NiAu7 (Fm-3m), Pt substituting for Au (next to 10 Au and 2 Ni), 1 in 28
functional: PBEsol
energy of substitution: 0.02 eV

RbKMg2H6 (P4/mmm), Cs substituting for K, 1 in 4
functional: PET-OMat-S+D3(BJ) (machine-learned potential)
energy of substitution: 0.49 eV

NaCl-type SeSn, iron replacing tin, 1 of 16 replaced
functional: MACE-MPA-0 (machine-learned potential)
energy of substitution: 1.54 eV

Ba$_2$O$_6$RuTa (Fm$\bar{3}$m), niobium replacing tantalum, 1 of 4 replaced
functional: LDA
remark: doubtful: it includes the strain energy of another functional's geometry
energy of substitution: 0.58 eV

AuCuGaSc (F$\bar{4}$3m), silver replacing copper, 1 of 8 replaced
functional: r2SCAN+SOC
energy of substitution: 0.12 eV

Hf$_2$O$_7$Sr$_3$ (Ccce), phosphorus replacing oxygen (site 2 of 3), 1 of 14 replaced
functional: vdW-DF-cx
remark: doubtful: it includes the strain energy of another functional's geometry
energy of substitution: 6.53 eV

Al$_6$Cu$_2$NiPt (Cm), manganese replacing platinum, 1 of 4 replaced
functional: MACE-MPA-0 (machine-learned potential)
energy of substitution: 2.08 eV

Tl2O2ClBr (Pmm2), Se substituting for Br, 1 in 4
functional: SevenNet-0 (machine-learned potential)
remark: doubtful: it includes the strain energy of another functional's geometry
energy of substitution: 1.38 eV